First-principles data

crystal & space group & functional & result \\
\hline
ullmannite-type PdSbS & P213 & r²SCAN+rVV10 & crystal density 7.20 g cm⁻³; energy relative to the most stable decomposition products -57 meV per atom; cohesive energy (E$_{coh}$) 3.90 eV per atom; DOS(E$_{F}$) 0.35 per eV per atom \\
Ru$_{2}$Os$_{2}$Ir$_{3}$ & P$\bar{3}$m1, no. 164 & DFT-r2SCAN & magnetic moment per atom 0.0 μB per atom \\
Rh$_{2}$AlH$_{2}$ & I4/mmm, no. 139 & DFT-PBE & average volume per atom 10 A^3/atom \\
WSe$_{2}$:Ta (10% WS$_{2}$, [Ta] = 10^20.7 cm⁻³, growth temperature 1100 °C, anion share 0.8) & - & VASP (PBEsol) & log₁₀(p/cm⁻³) 20.70; chemical potential excess over saturation -0.260 eV \\